Computed values

Calculations on tetragonal Cu₄GeO₄ (I4̄m2, no. 119) with HSE06 hybrid DFT yield a V/N of 17.0 Å3/atom.

With r²SCAN+rVV10, we obtain for orthorhombic Na₃SbO (Cmc2₁, no. 36) an E_form of -1.04 eV/atom.

With r2SCAN meta-GGA, we obtain for trigonal Hf₃CoIrCuInSb₂ (P3m1, no. 156) an incompressibility of 141 GPa.

Calculations on MgZnAl4As4Te2 (Pmc21) with HSE06 hybrid DFT yield a calculated band gap Eg of 2.39 eV.

With r2SCAN meta-GGA, we obtain for the (001) surface of Gd2VO2Se2 (C2/m) a surface energy γ of 0.63 J/m².

Calculations on Gd12Al12O35 (P1) with HSE06 hybrid DFT yield a calculated Eg^SOC of 2.76 eV.

Calculations on rhombohedral In₃Te₂ (R3̄m, no. 166) with r²SCAN+rVV10 yield an E_form of -0.31 eV/atom.

With a search for hops corrected in HSE06 (with a learned potential, which alone relaxed some or all structures), we obtain for monoclinic Li₂VO₃ (C2/m, no. 12) (ion: H, by: interstitial, directions: 3) a HSE06 3D percolation barrier for interstitial H migration of 1.11 eV.

Calculations on rhombohedral PtZr₈P₄Se₈ (R3̄m, no. 166) with r2SCAN meta-GGA yield a V/N of 21.4 Å3/atom.

With DD-r²SCANH with spin-orbit coupling, we obtain for orthorhombic Li₃NbO₄ (Pmn2₁, no. 31) a difference between the lowest direct and fundamental band gaps (E_dir − Eg) in DD-r2SCANH of 0.19 eV.

With r2SCAN meta-GGA, we obtain for the (010) surface of Pt4Cu3Hg2 (Cmmm) an electron work function of 4.42 eV.

Calculations on ilmenite-type ZnGeO3 (R-3) with the study of doping limits (r²SCAN, against HSE06's band edges) yield a VBM-referenced Fermi energy at the hole-doping limit of 1.82 eV and an n-type doping limit (E_CBM − EF) of 0.15 eV.